First-principles data

Sc₄AlN₅ (Immm), (0 1 0) facet, 6.7 Å slab / RPBE (remark: doubtful: it includes the strain energy of another functional's geometry) / surface energy σ 1.03 J m⁻²
YCu (Pm-3m), (1 1 0) facet, 7.3 Å slab / LDA / workfunction 3.47 eV
CoAg (R-3m), (11-20) facet, 6.8 Å slab / GGA-PBE / density of states within about 0.2 eV of the Fermi energy 1.077 states/eV per atom / electron spin polarization in an energy window around E_F -68.88 % / max. atomic spin moment m_s 1.874 μB
GaAl2As3 (Immm), (001) surface, 5.6 Å film / GGA-PBEsol / workfunction 4.70 eV